First-principles data

When Y replacing Ba (Y_{Ba}) in BaPd2InAl (Cmme) (1 of 6 replaced) is calculated with r2SCAN, the electronic density of states near the Fermi level (within about 0.4 eV) is 0.504 states/eV per atom. We ran HSE06 on Sc replacing Ge (Sc_{Ge}) in ZrGeO4 (I41/a) (1 of 8 replaced) (remark: doubtful: it includes the strain energy of another functional's geometry) and found that its substitution energy E_sub is -1.69 eV. When vanadium replacing Te (site 2 of 2) in Ag2Te2O7 (Imma) (1 of 8 replaced) is calculated with HSE06, the electronic density of states near the Fermi level (within about 0.4 eV) is 0.153 states/eV per atom. When a thin film exposing the (11-20) face of IrCu3Al6 (thickness ~8 Å, Ga replacing the outermost Al atoms) is calculated with PBEsol, the average nearest-neighbor distance is 2.452 Å, the thickness between the outermost atoms is 6.538 Å and the substituent–host nearest-neighbor distance in the film is 2.445 Å. We ran r2SCAN on Ga substituting for Al (site 2 of 3) in La2Ag3CuAl4 (P-4m2) (25% Ga) and found that its a is 4.422 Å, its unit cell dimension c is 10.61 Å, its average of the 4 shortest interatomic distances from the doping site is 2.640 Å and its ΔV_atom/V_atom is -0.182 %. We ran r2SCAN on Rh2Ga2Ge(10-10) surface (P-3m1) (7.2-Å-thick slab) and found that its average nearest-neighbor distance is 2.453 Å, its extent of the slab's atomic coordinates along the surface normal is 5.781 Å and its closest atom–atom distance is 2.378 Å. When Ti4Al5(110) surface (I4/mmm) (12.2-Å-thick slab) is calculated with HISS, the electronic density of states near the Fermi level (within about 0.2 eV) is 0.525 states/eV per atom. When a neutral Se vacancy (site 4 of 7) in Hf2Ta2SSe7 (P3m1) (36-atom cell) is calculated with rev-vdW-DF2 (remark: doubtful: the cell's symmetry or starting geometry may have kept it from a lower structure), the electronic density of states near the Fermi level (within about 0.4 eV) is 0.501 states/eV per atom. We ran PET-OMat-S (machine-learned potential) on a neutral N vacancy defect (v_{N}) (site 4 of 7) in Ga6Al2N7P (P3m1) (48-atom supercell, referenced to the pure elements) and found that its defect formation energy is 3.10 eV. When the (110) surface of MgCdTe2 (Pmc21) (7.9 Å film) is calculated with r2SCAN, the ionisation energy is 5.83 eV. We ran r2SCAN on the (010) surface of Cs2AgNbS4 (Fddd) (7.0 Å film) and found that its ionisation energy is 4.76 eV. We ran vdW-DF2 on Co substituting for Cu (site 2 of 2) in BaCu3O4 (Cmmm) (1 in 12) (remark: doubtful: it includes the strain energy of another functional's geometry) and found that its substitution energy E_sub is -0.64 eV.